DFT results

GGA-PBEsol predicts that O at the C position (site 1 of 2) in TaNb₂CN₂ (space group P3m1) (1/8 substitution) has a ΔE_sub of -2.25 eV. GGA-PBEsol predicts that LaPSe (space group Pnma) has a bulk modulus of 79 GPa. HSE predicts that D024 TiPt₃ has a N(E) within ~0.4 eV of EF of 0.249 states/eV per atom. GGA-PBEsol predicts that neutral antisite Ni on the Yb sublattice in C15 YbNi₂ (24-atom host supercell) has a spin polarisation of the electronic states near the Fermi level of -13.91 % and a largest local spin magnetic moment μ_spin of 0.167 Bohr magnetons. HSE gives neutral antisite Ge on the Zn sublattice (5-fold site) in Sr₂Zn₃SnGe₄ (space group P4̄m2) (30-atom host supercell) a N(E) within ~0.4 eV of EF of 0.212 states/eV per atom. PET-OMAD-S (machine-learned potential) predicts that a neutral Zr vacancy (14-fold site) in Zr5AgIn3 (space group P63/mcm) (36-atom cell, from the pure elements) has a formation enthalpy of 2.44 eV. r2SCAN-L gives neutral antisite Si on the Ga sublattice in CdGa₂SiO₆ (space group P3̄m1) (relative to the pure elements, supercell of 40 atoms) (remark: doubtful: it includes the strain energy of another functional's geometry) a formation enthalpy of -1.14 eV. GGA-PBEsol gives Mn at the Ge position in alpha-quartz germanium(IV) oxide (space group P3₁21) (1/9 substitution) a calculated energy separation between the highest filled and lowest empty states of 0.720 eV.